First-principles data

Calculations on the (0001) surface plane of hcp Mg (#194) (film thickness 5.2 Å) with EAM (force field) yield an E$_{surf}$ of 0.36 J/m². Experiment gives Mg (P63/mmc) a mean surface energy of 0.79 J/m².
With DFT-PBE, we obtain for Ta3Nb4VC8 (Cm) an electronic density of states near the Fermi level (within about 0.4 eV) of 0.731 states/eV per atom.
With DFT-PBE, we obtain for the (0001) surface of FeCo2 (P-3m1) (18.5 Å film) a work function Φ of 4.99 eV.
Calculations on In$_{4}$Ga$_{2}$Se$_{3}$S$_{3}$ (#8) with r²SCAN+D3(BJ) (remark: doubtful: it includes the strain energy of another functional's geometry) yield a ΔE$_{f}$ of -0.65 eV/atom.
With DFT-r2SCAN, we obtain for La2NiZnSb4 (P-4m2) an electronic density of states near the Fermi level (within about 0.4 eV) of 0.365 states/eV per atom.
With DFT-HSE06, we obtain for a sheet of Al$_{5}$InTe$_{3}$Se$_{3}$ (remark: doubtful) an E$_{vac}$ − E$_{CBM}$ of 3.69 eV.
Calculations on neutral interstitial hydrogen in fcc Ir (#225) (36 atoms per supercell) with DFT-r2SCAN yield an electronic density of states near the Fermi level (within about 0.4 eV) of 0.911 states/eV per atom.
With DFT-r2SCAN, we obtain for selenium incorporated on the bromine sublattice in Mg$_{2}$VBr$_{6}$ (#162) (Se doping level: 5.56%) a total spin moment per cell of 8 Bohr magnetons and a max. atomic spin moment m$_{s}$ of 2.666 Bohr magnetons.